Simulation summary

| Crystal | Symmetry | Case | Functional | Result | lab value |
|---|---|---|---|---|---|
| NbVO5 | No. 8 | (010) surface, 9.2 Å thick layer | HSE03 | calculated lowest direct bandgap 3.053 eV | - |
| As3N5 | No. 44 | - | PBEsol | mean electronic dielectric constant ε_∞ 7.050; isotropically averaged refractive index n(λ → ∞) 2.655 | - |
| Mo2Co2Ni | No. 139 | (110) surface, 3.7 Å thick layer | PBEsol | mean NN distance 2.374 Å; z_max − z_min of the slab's atomic positions 2.013 Å; separation of the closest pair of atoms 2.325 Å | - |
| NiCu2Al | No. 216 | - | PBEsol | lowest optical-branch frequency at the BZ center (negative for an imaginary mode) 174.5 cm⁻¹ | - |
| ZrNiSi2 | Pmn21 | (010) surface, 11.3 Å film | PBEsol | electronic DOS in a window of about ±0.2 eV centered on the Fermi energy 0.508 states/eV per atom | - |
| Hf3Zr2CN4 | No. 8 | V_Hf^{0} (site 2 of 3), supercell size: 30 atoms | LDA | electronic DOS in a window of about ±0.4 eV centered on the Fermi energy 0.215 states/eV per atom | - |
| NiAuCu2In2 | No. 156 | (11-20) surface, 8.8 Å thick layer | r2SCAN | electronic DOS in a window of about ±0.2 eV centered on the Fermi energy 0.387 states/eV per atom | - |
| MoReS2Te2 | No. 44 | - | vdW-DF2 | electronic DOS in a window of about ±0.4 eV centered on the Fermi energy 0.403 states/eV per atom | - |
| Pb3Se2Te | C2/c | (010) surface, 13.2 Å film | PBEsol | calculated lowest direct bandgap 0.552 eV | - |
| hexagonal lithium iodate | - | - | PBE | static dielectric constant 8.3 | static permittivity 6.6 (for longitudinal-wave transducer element) |
| ordered In0.5Ga0.5Sb0.5As0.5 | No. 160 | (11-20) surface, 4.3 Å thick layer | PBEsol | calculated lowest direct bandgap 1.476 eV | - |
| AuCu3-type ScIn3 | Pm-3m | (111) surface, 12.9 Å film | revPBE | electronic DOS in a window of about ±0.2 eV centered on the Fermi energy 0.545 states/eV per atom | - |